Calculated properties

ScAlN2 (Cm), +3% uniaxial strain along [001] by r2SCAN → electron effective mass 1.43 m₀
O2PbZn (P4mm, No. 99) by LDA → electron effective mass 0.64 m₀
MgY2Te4 (P-6m2), +2% biaxial strain in the (0001) plane by LDA (remark: doubtful: the result may have an error that comes from the set-up or the analysis) → electron effective mass 0.93 m₀
MgO2Zn (Ima2, No. 46), +2.25% uniaxial strain along [010], other dimensions held by PBEsol → electron effective mass 0.24 m₀